Within r2SCAN, the 119Sn Mössbauer parameters of Sn4Au4Ba3 in No. 71 is found to have a mean isomer shift against CaSnO3 or SnO2 of 2.11 mm/s.
Within r2SCAN+rVV10, the 119Sn Mössbauer spectrum of Sn3TeS2 in Immm is found to have a mean isomer shift against CaSnO3 or SnO2 of 3.68 mm/s.